crystal; symmetry; case; theory; calculated smallest direct gap [eV]
Cs2Po5(001) surface; C2/m; 10.6 Å thick; HSEsol; 0.699
ordered Cd0.75Zn0.25S; R3m; -; BEEF-vdW; 1.284
ordered Ga0.25Al0.75As0.25Sb0.75(11-20) surface; P3m1; 6.4 Å thick; DFT (LDA); 0.636
InPSZn(11-20) surface; R3m; 12.0 Å thick; HISS; 2.674
Ge5S2Se2Te; R3m; (11-20) surface, 3.9 Å film; HSE12+SOC; 1.740
ordered In0.25Al0.75As0.5Sb0.5(11-20) surface; P3m1; 4.2 Å thick; hybrid DFT (HSE06); 2.355
ordered Hg0.25Zn0.75S(11-20) surface; P3m1; 5.8 Å thick; HISS; 3.524
Mg2CdZn2Se5; R3m; -; HISS; 2.568